Simulation summary

compound  space group  system  method  remark  result
wurtzite GaN  No. 186  vacancy-S pair (VGa–SN), charge +1, spin 3/2, about C3v symmetry, nucleus: Ga with 4 N at 1.93 to 1.94 Å, 1.94 Å from the atom with the most spin, mean of 3 alike  hybrid DFT (HSE06)  the ground state is unsure  quadrupole coupling eQVzz/h of ⁶⁹Ga 11.0 MHz; field-gradient asymmetry η 0.16; net spin on the atom (in its Voronoi cell) -0.001 electrons; net s spin on the atom (in its PAW sphere) -0.005 electrons; net p spin on the atom (in its PAW sphere) -0.009 electrons; net d spin on the atom (in its PAW sphere) 0.010 electrons
β-Ga2O3  C2/m  F on O's site next to Ti on Ga's site, charge +1, spin 1/2, on the O site with 3 Ga at a mean 1.91 Å and the Ga site with 6 O at a mean 2.00 Å, about C1 symmetry, nucleus: Ga with 4 O at 1.82 to 1.87 Å, 3.39 Å from the atom with the most spin  PBEsol on HSE06 geometries  -  quadrupole coupling eQVzz/h of ⁶⁹Ga 16.7 MHz; net spin on the atom (in its Voronoi cell) 0.002 electrons